{"compound": "V2O5", "space_group": "P-1", "method": "rVV10", "lattice constant a [Å]": 4.282, "lattice constant b [Å]": 6.621, "lattice constant c [Å]": 6.724}
{"compound": "Ag2PdO2", "space_group": "Immm", "system": "N substituting for O, 12.5% N", "method": "DFT-r2SCAN", "lattice constant a [Å]": 3.020, "lattice constant b [Å]": 4.511, "lattice constant c [Å]": 9.963, "mean distance from the doped site to its 4 nearest neighbours [Å]": 2.096, "change in volume per atom [%]": -0.523}
{"compound": "Ba6Ga5O", "space_group": "R-3c", "method": "DFT-r2SCAN", "lattice constant a [Å]": 7.860, "lattice constant c [Å]": 41.80}
{"compound": "MoGe2", "space_group": "P6222", "experiment": "MoGe2 (β, MoSi2 type, I4/mmm): density = 8.91 g/cm³ (calculated from X-ray cell)", "method": "DFT-r2SCAN", "lattice constant a [Å]": 4.806, "lattice constant c [Å]": 6.765, "density [g/cm³]": 8.882, "mean distance to the nearest neighbour [Å]": 2.647, "shortest distance between two atoms [Å]": 2.647}
{"compound": "Cd3Zn4Se7", "space_group": "R3, No. 146", "method": "DFT-r2SCAN", "lattice constant a [Å]": 10.96, "lattice constant c [Å]": 10.16}
{"compound": "Ta2Ru5Al3", "space_group": "P-1, No. 2", "method": "DFT-r2SCAN", "lattice constant a [Å]": 4.327, "lattice constant b [Å]": 5.277, "lattice constant c [Å]": 6.852}
{"compound": "URuB4", "space_group": "Cmmm, No. 65", "method": "DFT-PBEsol", "lattice constant a [Å]": 7.268, "lattice constant b [Å]": 9.337, "lattice constant c [Å]": 3.479}
{"compound": "GeSiO4", "space_group": "Cmmm", "method": "DFT-HSE06", "lattice constant a [Å]": 6.038, "lattice constant b [Å]": 6.107, "lattice constant c [Å]": 2.763}